## sinoite (disilicon dinitride oxide), defect pair of a H interstitial and a H interstitial, most favourable atomic arrangement for each defect charge
HSE06 results
remark: the pair may not be bound; not checked against measurements
transition level above valence band (+2/0): 1.74 eV
pressure coefficient of the transition level's height above the valence band (+2/0): 31 meV/GPa
pressure coefficient of the transition level's depth below the conduction band (+2/0): 27 meV/GPa

## pristine Si(100) with tilted dimers in a p(2×2) arrangement, reaction SiH4 → SiH3* + H*, 1.18 nm² supercell, gas pressure 10 Pa
transition-state theory on rev-vdW-DF2//r2SCAN+rVV10 results
remark: this method missed its lab check on sticking probabilities; a lower path may exist
log10 of the net rate per site in s⁻¹, ignoring competing reactions (150 °C): 1.9
log10 of the net rate per site in s⁻¹, ignoring competing reactions (250 °C): 1.9
log10 of the net rate per site in s⁻¹, ignoring competing reactions (350 °C): 1.9
log10 of the net rate per site in s⁻¹, ignoring competing reactions (450 °C): 1.8

## Al solute atom at the Σ3 (112) symmetric tilt grain boundary about [1-10] in fcc Rh, solute coverage of one atom per 0.71 nm²
RPBE results
remark: the same calculation in r2SCAN missed its lab check
segregation energy from a substitutional site in bulk Rh (negative if bound) (most stable site): -0.09 eV

## gaseous SeCl(NCO), name: chloro(isocyanato)selenium
binary-encounter-Bethe (BEB) theory on Hartree-Fock orbitals with an ωB97M-V threshold results
remark: not checked against measurements
total electron-impact ionization cross section at 70 eV: 10.4 Å²
total electron-impact ionization cross section at 100 eV: 10.3 Å²
total electron-impact ionization cross section at 200 eV: 8.26 Å²
total electron-impact ionization cross section at 500 eV: 4.90 Å²
total electron-impact ionization cross section at 1000 eV: 2.98 Å²